First-principles data

When a (010) slab of BiIn3Se6 in P2_1/m (4.1-Å-thick slab) is calculated with DFT-LDA, the electron affinity is 4.31 eV.
When the (010) surface of RaMg2S3 in Immm (7.8 Å film) is calculated with GGA-PBEsol, the electron affinity is 2.73 eV.
We ran HISS on a (11-20) slab of ordered Mg0.4Cd0.6S0.2Te0.8 in R3m (6.7-Å-thick slab) and found that its electron affinity is 3.24 eV.
When a (10-10) slab of Ba2SrS3 in P-3m1 (7.6-Å-thick slab) is calculated with HLE17, the electron affinity is 2.72 eV.
We ran r²SCAN on the (11-20) surface of NaFeO6I in P312 (7.5 Å film) and found that its electron affinity is 6.64 eV.
We ran GGA-PBEsol on a Se atom occupying a Cl lattice site in a sheet of ordered In0.5Al0.5Cl3 (substituted fraction x = 1/24) (remark: doubtful) and found that its electron affinity is 6.36 eV.
We ran DFT-LDA on an As atom occupying a Se lattice site (site 2 of 3) in a sheet of PdSe6I2 (substituted fraction x = 1/24) and found that its electron affinity is 5.11 eV.
We ran HSE on a (110) film of Cs2RbScF6 (about 13 Å thick (on the ordered crystal's own axes), with Br for the outermost F) and found that its electron affinity is 2.28 eV.
When a sheet of TeS2 in C2 (2 layers) is calculated with rev-vdW-DF2, the electron affinity is 4.23 eV.
We ran HSE on a (11-20) slab of ordered Cd0.8Zn0.2Se0.4Te0.6 in R3m (8.8-Å-thick slab) and found that its electron affinity is 3.76 eV.
We ran HISS on a (001) slab of GdS2 in P2_1/c (15.5-Å-thick slab) and found that its electron affinity is 3.75 eV.
When a two-dimensional (2D) nanosheet of Hf3S3Se2Te is calculated with SCAN+rVV10, the electron affinity is 4.88 eV.
We ran DFT-LDA on a (11-20) slab of SrTiF6 in R-3m (10.7-Å-thick slab) and found that its electron affinity is 5.21 eV.
We ran HISS on the (010) surface of BaAu2SnS4 in I222 (7.7 Å film) and found that its electron affinity is 3.80 eV.
When a (10-11) slab of ilmenite MgTiO3 (4.2-Å-thick slab) is calculated with HISS, the electron affinity is 1.07 eV.
We ran DFT-LDA on the (100) surface of MgCd4S3Te2 in I-4m2 (8.6 Å film) and found that its electron affinity is 4.46 eV.